Simulation summary

According to PET-OMat-S (machine-learned potential), a (001) slab of tetragonal MgZrSb (I4/mmm) (d_slab = 14.7 Å) has a surface energy of 0.48 J/m^2. According to GGA-PBEsol, the (11-20) surface of YNi2Ga (R-3m) (12.3 Å film) has an E_vac − E_F of 4.20 eV. At the LDA level, Bi substituting for Cd (site 1 of 2) in MgCd3Te4 (Amm2) (8.33% Bi) (remark: doubtful) shows a net spin magnetisation per cell of 0.337 Bohr magnetons and a largest atomic spin magnetic moment of 0.094 Bohr magnetons. At the PBEsol+SOC level, a thin (110)-oriented layer of Ir2Co2NiAl5 (approximately 8 Å in thickness, {101}-oriented in the parent tetragonal frame, silver in place of the outermost aluminum) shows a DOS near E_F (about ±0.2 eV) of 0.570 states/eV per atom, a largest atomic spin magnetic moment of 1.109 Bohr magnetons and a maximum absolute local orbital moment of 0.040 Bohr magnetons. At the HSE level, Sr6AlGa3As8 (P1) shows a mixing enthalpy with respect to C2/c Sr3Ga2As4 and C2/c Sr3Al2As4 of 0.126 meV/atom. At the r2SCAN+SOC level, Nb2WSi3Ge3 (C2) shows a DOS near E_F (about ±0.4 eV) of 0.295 states/eV per atom and a mixing enthalpy with respect to C222 Nb2WSi6 and C222 Nb2WGe6 of 27.82 meV/atom. At the SCAN+rVV10 level, monoclinic Cu4Zn8Sn (C2/m) shows a DOS near E_F (about ±0.4 eV) of 0.279 states/eV per atom. At the GGA-PBEsol level, tetragonal WPtAu (P4/nmm) shows a volume per atom of 15.9 Å³ per atom. According to r²SCAN, InAlPo2 (I4/mcm) has a highest Γ-point phonon frequency of the simulation cell of 304.6 cm^-1. At the r2SCAN+rVV10 level, alpha-V2O5 (Pmmn) (remark: doubtful: it relaxed to a cell whose proportions differ from the given one's by over 8%) shows a m_h* (harmonic average over directions) of 2.358 mₑ. At the r²SCAN level, a (110) slab of tetragonal Ta3Mo2 (I4/mmm) (d_slab = 9.1 Å) shows an E_vac − E_F of 4.70 eV. At the GGA-PBEsol level, a thin (010)-oriented layer of Y7Pd2S2 (around 15 Å in thickness, indices relative to the ordered structure's axes, outermost Y exchanged for La) shows a calculated bandgap of 0.00 eV.